{"compound": "N2 Na1 Nb1", "space_group": "R-3m, No. 166", "method": "PBEsol", "remark": "without LO-TO splitting", "maximum zone-center phonon frequency (no LO-TO splitting) [cm⁻¹]": 649}
{"compound": "Ca2 Ge2 Mg1 Pb1", "space_group": "P-4m2, No. 115", "system": "-1.2% biaxial strain in the (110) plane", "method": "PBE", "εzz (z normal to the (110) plane) [%]": 0.652}
{"compound": "cubic perovskite ScLaO3", "space_group": "Pm-3m, No. 221", "method": "SevenNet-0 (machine-learned potential)", "K0 [GPa]": 162}
{"compound": "In1 Ni2 Sb1", "space_group": "P2_1, No. 4", "method": "r2SCAN", "near-Fermi-level density of states (DOS, window half-width ≈ 0.2 eV) [states/eV per atom]": 0.409}
{"compound": "HfS2 (hafnium disulfide)", "system": "2D slab", "method": "PBEsol", "theoretical minimum direct energy gap [eV]": 1.999}
{"compound": "Cu1 La1 S2", "space_group": "P2_1/c, No. 14", "system": "-1% uniaxial strain along [010]", "method": "PBEsol", "electron effective mass [m0]": 0.47}
{"compound": "Ga2 N5 Sc3", "space_group": "C2/m, No. 12", "system": "-2.25% biaxial strain in the (100) plane", "method": "PBEsol", "hole effective mass (harmonic mean over directions) [m0]": 0.444, "energy relative to the unstrained structure [meV atom⁻¹]": 15.52, "mean in-plane stress σ∥ (positive = tensile) [GPa]": -10.65}
{"compound": "O8 Si1 Ti1 Zr2", "space_group": "I-4m2, No. 119", "method": "r2SCAN", "electron effective mass [m0]": 1.64}